| compound | system | method | remark | mean static electronic polarizability volume α′ [Å³] |
|---|---|---|---|---|
| gaseous B(NH2) | name: amidoboron | ωB97M-V without VV10//ωB97X-D3(BJ) | not checked against measurements | 4.76 |
| gaseous VCl3(SH) | name: trichloro(sulfanyl)vanadium | ωB97M-V without VV10//ωB97X-D3(BJ) | not checked against measurements | 15.5 |